{"formula": "α-cristobalite SiO₂ (101) with silanol number αOH = 4.9 nm⁻² (single silanols)", "case": "surface O atom (bonded to H and Si, and to Al of the adsorbate; donating an H bond to O; 0.1 Å below the adsorbate-free surface's top heavy atom) beside the adsorbed product of the step Al-O-H* + Hf(NMe2)4 → Al-O-Hf(NMe2)3* + HNMe2 (earlier: AlMe3 monomer binds at O-H and loses Me as CH4, then H2O replaces the grafted group's Me with OH, releasing CH4 (twice)), areal coverage of 0.61 per square nanometer", "xc": "PBEsol ΔSCF on r2SCAN+rVV10 geometries", "remark": "its lab check passed, but had no case like this; the product may have lower forms", "O 1s core-level binding energy (CLBE, from the surface's pre-adsorption vacuum level, aligned to one measured peak) [eV]": 539.83, "O 1s relative binding energy (substrate line set to zero) [eV]": 1.89}